First-principles data

When Hf₂ZrW₃N₆ (P6̄2m) is calculated with r2SCAN, the volume is 11 Å^3/atom.
We ran r2SCAN on Li₂MnSnS₄ (Pc) and found that its crystal density is 2.972 g/cm^3, its nearest-neighbor distance averaged over all atoms is 2.411 Å, its cell length a is 6.439 Å, its unit-cell parameter b is 6.848 Å, its c-axis length is 10.26 Å and its angle between the a and c axes of the conventional cell is 128.7 deg. In the lab, it shows a density of 2.981 g/cm³ (β, monoclinic, calculated from X-ray cell).
When Ni₃AgSn₂Sb (Cm) is calculated with r²SCAN+rVV10, the volume is 17 Å^3/atom.
We ran r2SCAN on KIn₂GaI₄ (P2/m) and found that its formation energy is -0.9 eV atom⁻¹.
When CsCrS₂O₈ (P3̄) is calculated with PBEsol (remark: without LO-TO splitting), the ω_max(Γ) is 1209 cm-1.
When PtPdSi (Pnma) is calculated with LAK (remark: doubtful: it includes the strain energy of another functional's geometry), the formation energy is -0.7 eV atom⁻¹.
When In₃GaAs₂Sb₂ (Amm2) is calculated with AM05 (remark: doubtful: it includes the strain energy of another functional's geometry), the formation energy is -0.1 eV atom⁻¹.
When In₂Fe₂STe₃ (P3m1) is calculated with r2SCAN (remark: doubtful: it includes the strain energy of another functional's geometry), the formation energy is -0.1 eV atom⁻¹.
When Si₅C₂Ge₃ (R3m) (strained +2.25% in shear between [112̄0] and [11̄00]) is calculated with PBEsol, the density of electronic states g(E) within roughly 0.2 eV on either side of the Fermi level is 0.159 states/eV per atom, the energy relative to the unstrained structure is 1.228 meV per atom and the shearing stress is 1.001 GPa.
We ran r²SCAN+SOC on La₂Zn₅Al₃ (P4̄m2) (remark: doubtful) and found that its density of electronic states g(E) within roughly 0.2 eV on either side of the Fermi level is 0.366 states/eV per atom.
We ran r²SCAN+D3(BJ) on HfSnSe₂Te₂ (P3m1) and found that its density of electronic states g(E) within roughly 0.4 eV on either side of the Fermi level is 0.195 states/eV per atom.
When Ti2Se (P63/mmc) (on the lattice of Hf2Se) is calculated with PBEsol, the bulk elastic modulus is 51 GPa.
When Hf3Fe (P4/mmm) is calculated with PBEsol, the volume is 18 Å^3/atom.
When Hf₂TiVO₈ (C2/m) is calculated with PET-OMat-S (machine-learned potential), the bulk elastic modulus is 212 GPa.
We ran PBEsol+DMFT on Ba2FePbO6 (Fm-3m) (at 12 GPa) (remark: not the ground state) and found that its largest long-lived d-shell local moment in the paramagnetic state is 3.647 μ_B and its largest equal-time local magnetic moment of any d shell is 3.820 μ_B.
We ran MS0 on BaCa₃S₄ (P4/mmm) (remark: doubtful) and found that its hole eff. mass (directional harmonic avg.) is 0.563 mₑ.